Simulation summary

Q: What does DFT (PBEsol) give for Ba on Si's site in 4H-SiC [P63mc] (4H polytype, quasi-cubic (k) Si site, charge -2) (remark: from a small supercell, whose images affect the defect strongly)?
A: The on-site spring constant k_min of barium in the most compliant direction is 16.6 eV/Å², the on-site force constant of Ba along the intermediate principal axis is 16.6 eV/Å² and the on-site spring constant k_max of barium in the direction of greatest stiffness is 18.7 eV/Å².

Q: What does optB88-vdW//rev-vdW-DF2 give for CH on the (111) surface of platinum (remark: the same calculation in rev-vdW-DF2 missed its lab check)?
A: The formation energy ΔE_f with respect to gaseous CH4 and H2 is 0.64 eV.

Q: What does r2SCAN-D4//PBE0-D3(BJ) give for the gas-phase reaction CH3C(CH2)CCH → CH2C(CH2)CCH + H (remark: not checked against measurements)?
A: The heat of reaction, ΔH, at 298 K is 348.5 kJ/mol.

Q: What does HSE06 on r2SCAN geometries give for an O atom (neighbours Ga at 1.86 Å (which has 5 O), Zn at 1.96 Å (4 O), In at 2.08 Å (6 O); 2.16 Å from the defect) at an O vacancy (charge +2; the missing O was bonded to 2 In and 1 Ga; nearest metals In at 2.2 Å, In at 2.5 Å, Ga at 3.0 Å, Ga at 3.1 Å and In at 3.3 Å) in amorphous 3:1:2 indium-gallium-zinc oxide (remark: such values missed their lab check; a learned potential made the glass; includes a lasting rearrangement of the glass)?
A: The NQCC C_Q for ¹⁷O is 3.88 MHz and the η_Q is 0.43.

Task: estimate the ωB97M-V/SMD//B3LYP-D4 result for the aqueous cleavage of the Si-F bond of SiH3-F by acid hydrolysis with H3O⁺ (3 further explicit waters, etchant at 1 mol/L, associative path) (remark: this method missed its lab check; no saddle was found, so a constrained structure stands in for it; probably too high, as the hydronium must stay beside the bond).
Answer: electronic energy of the Si–O bond-forming first transition state with respect to the separated reactants 0.0 kJ/mol

Q: What does harmonic transition-state theory on RPBE//rev-vdW-DF2 give for the surface reaction CH3N(CH)CH_ads → CH3NCH_ads + CH_ads over Ir(111)?
A: The lg(k_fwd/s⁻¹) at 200 °C is 1.9, the lg(k_fwd/s⁻¹) at 300 °C is 3.9, the lg(k_fwd/s⁻¹) at 400 °C is 5.2 and the 300 °C reverse rate constant per site at unit coverages, log10(k/s⁻¹) is -1.3.

Task: estimate the PBE0-D3(BJ)//ωB97X-D3(BJ) result for the gas-phase protolysis Pt(CH3)3Cp + CH3OH → Pt(CH3O)(CH3)2Cp + CH4 (remark: the same calculation in ωB97M-V missed its lab check on activation energies).
Answer: enthalpy barrier at 298 K with respect to the free reactants on the singlet potential energy surface 167.7 kJ/mol

Task: estimate the vdW-DF2 result for MoOCl4 adsorbed on bare TiN(100) (coverage 0.86 per nm², intact) (remark: partly dissociated, with a bond stretched by over 18%).
Answer: shortest interfacial O-Ti bond, adsorbate O to substrate Ti 1.78 angstrom

Task: estimate the HSE06 (partly with r2SCAN force constants) + T-matrix and Boltzmann transport result for W on Al's site in zinc-blende AlP [F-43m] (charge +1, 2 unpaired electrons, no free-carrier scattering) (remark: the same calculation in r2SCAN missed its lab check on dopants that give free carriers; the defect's scattering is probably a little low; leaves out scattering by the defect's spin or reorientation).
Answer: lattice thermal conductivity at 300 K for a defect concentration of 1 × 10¹⁷ cm⁻³ 104 W m-1 K-1, κ_L at 300 K with 1 × 10¹⁸ defects/cm³ 97.1 W m-1 K-1, lattice heat conductivity for 1 × 10¹⁹ defects per cubic centimeter at 300 K 75.3 W m-1 K-1, phonon thermal conductivity at 300 K and a defect density of 1 × 10²⁰ cm⁻³ 36.8 W m-1 K-1 and κ_lat(300 K) at a defect concentration of 1×10²¹ cm⁻³ 10.4 W m-1 K-1

Task: estimate the PBE0-D3(BJ)/SMD//B3LYP-D4 result for the aqueous cleavage of the Si-N bond of Si(NH2)3-N(SiH3)2 (a cluster model of silicon nitride) by HO2⁻ (keeping its O-O bond) (3 additional explicit H₂O, etchant at 1 mol L⁻¹, associative reaction path) (remark: this method missed its lab check; the change with temperature is unreliable; ωB97M-V's Si-N barriers are far below those from measured etch rates).
Answer: log10 of the reaction rate per bond in 1/s from the Eyring equation at 80 °C with 1 M etchant 1.2

Q: What does rev-vdW-DF2 give for the reaction Rh(acac)(CO)2* → Rh(CO)2* + acac* on Rh(111) precovered with 23.5 B per nm² (1.57 nm² cell, acac: acetylacetonate) (remark: this method missed its lab check on clean surfaces' barriers; the layer has a lower arrangement that the search missed; the saddle has no imaginary mode on a rigid slab; the surface itself rearranges; the search may have missed a lower arrangement of the layer)?
A: The transition-state level on the energy profile, with the gas-phase reactant as zero is -1.67 eV.

Q: What does a mean-field microkinetic model on RPBE//rev-vdW-DF2 (worse than guessing on published processes) give for thermal ALD of Mo3Si on Si-terminated Mo3Si(110) from Mo(PF3)6, then SiH4, then H2 (doses: 10 Pa for 2 s then 100 Pa for 10 s then 100 Pa for 10 s, with 5 s purges) (remark: this model missed its lab check; no growth of Mo3Si; that may be false, as this functional puts deposition too far uphill)?
A: The net GPC (Mo, 400 °C) is 0.00 atoms/nm² and the net GPC (Si, 400 °C) is 0.00 atoms/nm².

Q: What does r2SCAN+rVV10 give for HF adsorbed on a bare amorphous HfO2 slab (undissociated, 0.84 molecules/nm²) (remark: one small patch, and a learned potential made the glass; at best metastable, as a reacted form is lower in r2SCAN+rVV10)?
A: The shortest interfacial F-Hf bond, adsorbate F to substrate Hf is 2.45 angstrom, the minimum H-bond length, adsorbate F-H···O (H···acceptor distance) is 1.45 angstrom and the maximum change in F–H bond length upon adsorption is 0.097 angstrom.

Q: What does ωB97M-V/SMD//B3LYP-D4 give for Si-H bond oxidation by HO2⁻ in water (Si cluster model SiH2(SiH3)-H) (extra explicit H2O: 3, etchant: 1 mol/L, reaction type: multistep oxidation) (remark: this method missed its lab check)?
A: The free energy of activation ΔG_act (25 °C, max. rise from reactants or any prior minimum) is 84.6 kJ/mol, the log10 of the reaction rate per bond in 1/s from the Eyring equation at 25 °C with 1 M etchant is -2.0 and the common logarithm of the per-bond second-order rate constant k_2 in L mol⁻¹ s⁻¹ (Eyring theory, 25 °C, infinite dilution) is -2.0.

Q: What does r2SCAN+rVV10 give for a loss peak (mostly the symmetric C-H stretch of CH3 bonded to Si) in the infrared difference spectrum (after less before, reacting groups only, field normal to the surface, 20 cm-1 line width) of the step Cl* + SiMe3* → SiMe3Cl (earlier: SiMe3Cl dissociates at its bond to Cl) on adsorbate-free Ru(0001) (1.0 nm² surface cell) (remark: such values missed their lab check in r2SCAN+rVV10; the product may have lower forms)?
A: The harmonic vibrational wavenumber ν̃ is 2991 cm^-1.

Q: What does r2SCAN meta-GGA give for a free-standing (111) slab, 1.24 nm thick, of Cu (copper) [Fm-3m] (slab of 6 atomic layers, ordered F adlayer (9 atoms/nm²) on the top surface)?
A: The vertical distance of fluorine above the slab's uppermost atom is 1.33 angstrom and the shortest F(ads)–Cu interatomic distance is 1.95 angstrom.

Task: estimate the dielectric-dependent range-separated hybrid r2SCAN result for vanadium on W's site in free-standing monolayer WSSe (Janus 2H) (remark: such values missed their lab check).
Answer: acceptor ionization energy (0/-) 1.02 eV, (0/-) acceptor level below the conduction band 1.75 eV and ε(0/-1) vs. vacuum -5.10 eV

Q: What does optB88-vdW//rev-vdW-DF2 give for HCHO(a) → HCO(a) + H(a) on the Si-terminated (111) face of TiSi2, Strukturbericht C54 (remark: the same calculation in rev-vdW-DF2 missed its lab check)?
A: The energy barrier for the surface reaction from the adsorbed initial state is 0.99 eV and the transition-state level on the energy profile, with the gas-phase reactant as zero is -0.54 eV.

Task: estimate the r2SCAN+rVV10 result for atomic F adsorbed on bare GaP(110) (coverage 0.80 per nm²) (remark: this method missed its lab check).
Answer: adsorption energy, negative when adsorption is favourable -3.67 eV and E_ads (vs. ½ F2) -2.81 eV

Task: estimate the r2SCAN meta-GGA result for Ta-doped Σ3 (112)[1-10] symmetric tilt grain boundary in bcc Mo (replacing Mo at the most compressed boundary site, coverage of one solute atom per 0.73 nm²) (remark: this method missed its lab check).
Answer: energy change on moving the solute from a substitutional site in bulk Mo to the segregation site 0.10 eV

Task: estimate the r2SCAN meta-GGA result for a Si dangling bond (backed by two Si and one Ge, a model of the Pb1 centre) near the interface of SiO2 on Si0.75Ge0.25(001) strained to Si (1.0 Å into the Si0.75Ge0.25 from interface 1, total charge 0, reaction: Si• + HF → Si-F + H) (remark: one path at one site in one model; an end point may not be fully relaxed; the path dips below its start; not checked against measurements).
Answer: initial-state energy, E_IS, with the lone neutral dangling bond and HF in the gas phase as the energy zero -0.24 eV

Q: What does rev-vdW-DF2 give for the O adatom defect in free-standing monolayer WS2 (2H phase)?
A: The thermodynamically stable charge state with the Fermi level at mid-gap is 0.00 e.

Q: What does r2SCAN + Boltzmann transport with a constant mean free path give for AlB2-type VB2 [P6/mmm] (r2SCAN structure) (remark: this method missed its lab check; the bands' parts of the mean Hall coefficient nearly cancel, so unequal scattering could change even its sign)?
A: The apparent carrier conc. n_Hall at 295 K (from magnitude of avg. R_H) is 30.2 ×10²² cm⁻³ and the Hall mobility per nm of mean free path at 295 K is 0.285 cm²/(V s).

Q: What does r2SCAN meta-GGA give for W_Al in Al3Sc (scandium trialuminide) [Pm-3m] (chemical-potential range limited by precipitation of the pure elements or by vacancies forming spontaneously, without other compounds as competing phases) (remark: not checked against measurements)?
A: The E_sol(W), Al-rich, μ_W = E_bulk(W) is 1.32 eV and the E_sol(W), Sc-rich, μ_W = E_bulk(W) is 0.67 eV.